Formula; Symmetry; Theory; Result
PdSnS4; C2/m; r2SCAN+rVV10; "area-normalized exfoliation energy 21.6 meV Å⁻²; exfoliation energy 80 meV atom⁻¹; ionisation energy of the monolayer 6.57 eV"
SiAsSe3; R-3; r2SCAN+rVV10; "area-normalized exfoliation energy 14.0 meV Å⁻²; exfoliation energy 50 meV atom⁻¹; exfoliation energy relative to a lower-energy bulk stacking 15.2 meV Å⁻²; ionisation energy of the monolayer 5.99 eV"
ZrTeSe; P3m1; r2SCAN+rVV10; "area-normalized exfoliation energy 19.5 meV Å⁻²; exfoliation energy 85 meV atom⁻¹; work function difference ΔΦ between the two faces of the monolayer 0.04 eV"
Pb5Bi2Se2S6; P-3m1; r2SCAN+rVV10; "area-normalized exfoliation energy 18.6 meV Å⁻²; exfoliation energy 19 meV atom⁻¹; ionisation energy of the monolayer 5.71 eV; monolayer electron affinity 4.97 eV"
CrTi3Te8; R-3m; r2SCAN+rVV10; "area-normalized exfoliation energy 19.6 meV Å⁻²; exfoliation energy 80 meV atom⁻¹; exfoliation energy relative to a lower-energy bulk stacking 21.8 meV Å⁻²; monolayer density of states at the Fermi level 0.26 per eV per atom; monolayer work function 5.17 eV"
C4H3N3O4Zn; Pca21; r2SCAN+rVV10; "area-normalized exfoliation energy 14.2 meV Å⁻²; exfoliation energy 23 meV atom⁻¹; ionisation energy of the monolayer 6.72 eV; monolayer electron affinity 3.97 eV"
CaAu2F12; C2; r2SCAN+rVV10; "area-normalized exfoliation energy 13.0 meV Å⁻²; exfoliation energy 19 meV atom⁻¹; ionisation energy of the monolayer 10.64 eV; monolayer electron affinity 7.90 eV"
SnTeSe; C2/m; r2SCAN+rVV10; "area-normalized exfoliation energy 17.7 meV Å⁻²; exfoliation energy 81 meV atom⁻¹; ionisation energy of the monolayer 5.47 eV"
Ca2(O2)Br2; C2/m; r2SCAN+rVV10; "area-normalized exfoliation energy 12.1 meV Å⁻²; exfoliation energy 28 meV atom⁻¹; ionisation energy of the monolayer 7.77 eV; monolayer electron affinity 4.42 eV"
Mn3Cl7F; Cm; r2SCAN+U+rVV10; "area-normalized exfoliation energy 12.5 meV Å⁻²; exfoliation energy 48 meV atom⁻¹; work function difference ΔΦ between the two faces of the monolayer 0.19 eV; net magnetic moment of the monolayer 13 μB per formula unit"
Ca5O4(OH)2; P-3m1; r2SCAN+rVV10; "area-normalized exfoliation energy 24.9 meV Å⁻²; exfoliation energy 19 meV atom⁻¹; exfoliation energy relative to a lower-energy bulk stacking 36.1 meV Å⁻²; ionisation energy of the monolayer 4.31 eV; monolayer electron affinity 0.59 eV"
ordered ZrSe1.5S1.5; Pm; r2SCAN+rVV10; "area-normalized exfoliation energy 18.8 meV Å⁻²; exfoliation energy 47 meV atom⁻¹; exfoliation energy relative to a lower-energy bulk stacking 19.2 meV Å⁻²; work function difference ΔΦ between the two faces of the monolayer 0.13 eV; overall nucleus-to-nucleus thickness of the 2D sheet 6.24 Å"